Simulation summary

| crystal | space group | theory | formation energy from the elements [eV/atom] |
|---|---|---|---|
| Ga₄Al₂N₃As₃ | No. 156 | PBEsol | -0.31 |